DFT results

4-layer stack of InSe in AbbA BccB AbbA BccB stacking, site letters run upward, anions uppercase, doped between two symmetric gate electrodes, Fermi statistics at 300 K, nuclei fixed, step = V_above − V_below with each vacuum potential extrapolated to mid-height between the outermost atoms by rev-vdW-DF2 with spin-orbit coupling (remark: the same calculation in r2SCAN+rVV10 missed its lab check) => Δφ (3×10¹³ electrons/cm²) -11.7 mV
4-layer stack of H-MoTe2 in AbA BcB CaC AbA stacking, site letters run upward, anions uppercase, doped between two symmetric gate electrodes, Fermi statistics at 300 K, nuclei fixed, step = V_above − V_below with each vacuum potential extrapolated to mid-height between the outermost atoms by rev-vdW-DF2 with spin-orbit coupling (remark: the same calculation in r2SCAN+rVV10 missed its lab check) => Δφ (3×10¹³ electrons/cm²) -48.9 mV
a 3-layer stack of MoS2 in AbA BcB CaC stacking, sites lettered from the bottom, anions in capitals, doped by two symmetric gates, carriers at 300 K, atoms held fixed, steps are vacuum above minus below, each extrapolated to the plane midway between the outermost atoms by rev-vdW-DF2 (remark: the same calculation in r2SCAN+rVV10 missed its lab check) => Δφ (3×10¹³ electrons/cm²) -36.3 mV
a 4-layer stack of WS2 in AbA BcB CaC AbA stacking, sites lettered from the bottom, anions in capitals, doped by two symmetric gates, carriers at 300 K, atoms held fixed, steps are vacuum above minus below, each extrapolated to the plane midway between the outermost atoms by LDA (remark: the same calculation in r2SCAN+rVV10 missed its lab check) => Δφ (3×10¹³ electrons/cm²) -63.5 mV